HSEsol predicts that Sc₂₃SbTe₁₂S₂₄ (#25) has an average volume per atom of 25 A^3/atom.
r2SCAN+rVV10 predicts that Ta₂₈HgTe₄Se₄ (#99) has an average volume per atom of 21 A^3/atom.
r2SCAN+rVV10 predicts that Ta9S2 (I4/mmm) has an average volume per atom of 17 A^3/atom.
DFT (r2SCAN) gives AgBS₂ (#122) an average volume per atom of 16 A^3/atom.